Computed values

According to r2SCAN, MgBe2Te3 (space group Cc) has a calculated minimum direct energy gap of 2.79 eV.

According to r2SCAN, Ba4B11O20F (space group Cmc2_1) has a calculated minimum direct energy gap of 5.59 eV.

At the HSE06 level, In7GeIrO8 (space group F-43m) shows a calculated minimum direct energy gap of 1.44 eV.

According to HSE06, ScIn(BO3)2 (space group R-3) has a calculated minimum direct energy gap of 6.29 eV and a calculated energy gap including spin-orbit interaction of 5.98 eV.